Computed values

crystal, symmetry, system, method, result
Y5GeTe4, -, "(001)-oriented film, ~9 Å thick, outermost Y replaced by Lu", TASK, calculated electronic band gap 0.00 eV
Hf12TeS3, P1, -, PBEsol, electronic density of states near the Fermi level (within about 0.4 eV) 0.699 states/eV per atom; enthalpy of mixing ΔH_mix from the I-4 end members Hf3Te and Hf3S 24.28 meV/atom
Pb3SnS4, "C2/m, No. 12", -, PBEsol, heat of formation -0.54 eV atom⁻¹
HfTiSe2Te2, Cm, "sheet, 1 layer", r2SCAN-L, calculated electronic band gap 0.00 eV